Computed values

crystal, symmetry, theory, result
BeV2O6, "C2, No. 5", DFT (PBEsol), shear modulus (Hill average) 40.62 GPa; Young's modulus (Hill average) 96.53 GPa; Poisson's ratio (Hill average) 0.188
BeCd2Hg2S5, "P1, No. 1", SevenNet-0 (machine-learned potential), shear modulus (Hill average) 18.54 GPa; Young's modulus (Hill average) 49.94 GPa; highest zone-centre vibration of the computed cell 472.6 cm⁻¹; energy of mixing from BeCd4S5 and BeHg4S5 in the I-4 structure 6.197 meV/atom; Poisson's ratio (Hill average) 0.347; longitudinal speed of sound in a polycrystal 3.753 km/s